1. 4H-SiC (P63mc), O replacing C, 4H polytype, charge +1, Cs symmetry, atom: the defect's O, with 3 Si as neighbours: PBEsol at r²SCAN's lattice single-atom (Einstein) wavenumber (stiffest axis, with all other atoms held) 419 cm-1
2. HfO2 (Pca21), C replacing O paired with H in an interstitial position, charge +3, at a 3-fold site of O, C1 symmetry, atom: the defect's H, with 1 C and 2 Hf as neighbours: r2SCAN single-atom (Einstein) wavenumber (stiffest axis, with all other atoms held) 2923 cm-1, single-atom (Einstein) wavenumber (middle axis, with all other atoms held) 1326 cm-1, single-atom (Einstein) wavenumber (softest axis, with all other atoms held) 1072 cm-1